{"formula": "NbSnS3Se", "sg": "P3m1", "case": "neutral interstitial Nb, 24 atoms/cell", "xc": "optB88-vdW", "density of states N(E) averaged over approximately EF ± 0.4 eV [states/eV per atom]": 0.540}